{"compound": "Ga2AgPd6", "space_group": "#69", "method": "vdW-DF-cx", "density of states within about 0.4 eV of the Fermi level [states/eV per atom]": 0.367}
{"compound": "Y3Sc2InN6", "space_group": "Cm", "system": "Pb substituting for Y (site 2 of 3), 1 in 6", "method": "DFT (LDA)", "remark": "doubtful: it includes the strain energy of another functional's geometry", "substitution energy [eV]": 6.09}
{"compound": "Cu2Au4Sr3", "space_group": "#12", "system": "Ag substitutional on Cu, 1 out of 6", "method": "DFT-PBEsol", "density of states within about 0.4 eV of the Fermi level [states/eV per atom]": 0.384}
{"compound": "CsCl-type CoSi", "space_group": "Pm-3m", "system": "Zn substituting for Co, 6.25% Zn", "method": "mTASK", "density of states within about 0.4 eV of the Fermi level [states/eV per atom]": 0.497, "spin polarisation near the Fermi level [%]": -64.14, "net spin moment of the cell [μB]": 10.8, "largest spin moment on one atom [μB]": 0.855}